Computed values

Calculations on Ga4Al3PAs6 [R3m] (+1.5% uniaxial strain along [0001]) with DFT-PBEsol yield a wavenumber of the lowest-lying optical phonon at the Brillouin zone centre (negative if imaginary) of 36.00 1/cm.
Calculations on K2Ag2ThS4 [C2/m] (+0.8% uniaxial strain along [100]) with SevenNet-0 (machine-learned potential) yield a wavenumber of the lowest-lying optical phonon at the Brillouin zone centre (negative if imaginary) of 49.33 1/cm.